DFT results

NaSb in P63/mmc (started as NiAs type) was studied in PET-OMat-S (machine-learned potential), where its relative total energy (P21/c phase taken as zero) equals 468.4 meV/atom.
cubic hafnium(IV) oxide in Fm-3m was studied in LDA (remark: doubtful: it includes the strain energy of another functional's geometry), where its relative total energy (P21/c phase taken as zero) equals 56.54 meV/atom.
Within PBEsol, tetragonal zirconium(IV) selenide in P42/nmc is found to have a relative total energy (P21/c phase taken as zero) of 174.2 meV/atom.
Within MACE-MPA-0 (machine-learned potential), TiO2 in P42/nmc is found to have a relative total energy (P21/c phase taken as zero) of 66.34 meV/atom.
tetragonal zirconium(IV) oxide in P42/nmc was studied in MACE-MPA-0 (machine-learned potential), where its relative total energy (P21/c phase taken as zero) equals 40.25 meV/atom.
tetragonal tungstia in P4/ncc was studied in PBEsol, where its relative total energy (P21/c phase taken as zero) equals 3.46 meV/atom.
orthorhombic magnesium metasilicate perovskite was studied in MACE-MPA-0 (machine-learned potential), where its relative total energy (P21/c phase taken as zero) equals 231.1 meV/atom.
Within LDA+U, monoclinic iron orthotantalate in P2/c (remark: doubtful: it includes the strain energy of another functional's geometry) is found to have a relative total energy (P21/c phase taken as zero) of -49.94 meV/atom.